r2SCAN+rVV10 gives Hg2Se6Ta3 (space group R3m) a volume of 23.1 Å³/atom.